Calculated properties

orthorhombic antimony(III) selenide in Pnma, nitrogen substitutional on selenium, 4c site, 3-fold coordinated by antimony, average site–Sb distance 2.87 Å / DD-RSH-CAM (remark: a charge may not be stable; a further charge may be stable; this method missed its lab check) / upper limit of the stable charge-state range 4 e
Cl loss from adsorbed NiCl2 to give NiCl* and Cl* on the Al/Ni termination of NiAl(110) after preadsorption of 3.2 CH3CH(CH2)CH3/nm², surface cell area 0.94 nm² / harmonic transition-state theory on RPBE//rev-vdW-DF2 (remark: any barrier to entering the layer is left out) / log10 of the reactive sticking coefficient at 300 °C, neglecting site blocking by the layer 0.0
inward migration of oxygen at the Ni/Si-terminated (010) surface of NiSi, lattice setting b < a < c, 1.7 × 10¹⁴ O atoms/cm², initial state the most stable site at depth ≤ 2.15 Å, final state the most stable site at depth 2.15–4.3 Å / rev-vdW-DF2 + harmonic transition-state theory (remark: not checked against measurements; rough, as the saddle is mainly a motion of other atoms; the saddle leads to a state with a displaced host atom) / log10 k (k in s⁻¹) at 200 °C 5.9 / log10 k (k in s⁻¹) at 300 °C 7.1 / log10 k (k in s⁻¹) at 400 °C 8.0
bond cleavage in CHOH* to yield CH* and OH* on the Si-terminated HfSi(210) slab (bulk cell with b < c < a) / rev-vdW-DF2 (remark: this method missed its lab check) / energy barrier for the surface reaction from the adsorbed initial state 0.22 eV
a-In–Ga–Zn–O with cation ratio In:Ga:Zn = 5:1:6, O atom (bonded to 3 In and 1 Zn; 3.19 Å from the defect) at an O vacancy holding two H (charge 0; as two H on metals; the missing O was bonded to 4 Zn; nearest metals Zn at 1.9 Å, Zn at 1.9 Å, Zn at 1.9 Å, Zn at 2.2 Å and Ga at 3.5 Å) / HSE06 on r2SCAN geometries (remark: such values missed their lab check; a learned potential made the glass; the sign means little, as η is near 1) / ¹⁷O NMR quadrupolar coupling parameter C_Q 1.97 MHz
m-hafnium dioxide, carbon substitutional on oxygen next to a tin substitutional on hafnium, charge +1, spin 1/2, on the O site with 3 Hf at a mean 2.08 Å, about C1 symmetry, nucleus: O with 3 Hf at 2.10 to 2.16 Å, 2.72 Å from the atom with the most spin / HSE (remark: this charge is never the stable one) / site-projected net spin of p character (PAW sphere) 0.025 electrons
clean Ir(111) surface, surface Ir atom (bonded to 9 Ir, and to N of the adsorbate; 0.1 Å above the adsorbate-free surface's top heavy atom) beside intact adsorbed HNEt2, at a coverage of 0.98/nm² / r2SCAN on r2SCAN+rVV10 geometries / Bader atomic charge q(Ir) in the electronic ground state 0.11 e / final-state partial charge on Ir from Bader analysis, including the charge of the core hole -0.05 e
orthorhombic titanium monosilicide in Pnma, S bound to the Ti vacancy, S with 1 Si and 4 Ti neighbors, host Si shifted off the regular lattice positions / r²SCAN (remark: not checked against measurements) / E_b of interstitial S to the vacancy (no ZPE, E_b > 0 for attraction) 3.04 eV / E_b of interstitial S to the vacancy (with ZPE, E_b > 0 for attraction) 3.05 eV